Simulation summary

According to DFT (LDA), KHBr₂ [I4/mcm] has a m_e* of 0.34 mₑ.

At the TASK level, ordered Mg₀.₂₅Cd₀.₂₅Hg₀.₅S [I-42m] shows a m_e* of 0.21 mₑ.

According to DFT (PBEsol), BeZnS2 [Cm] has a m_e* of 0.40 mₑ.

At the DFT (PBEsol) level, Ga5P4Sb [I-4] (remark: doubtful) shows a m_e* of 0.29 mₑ.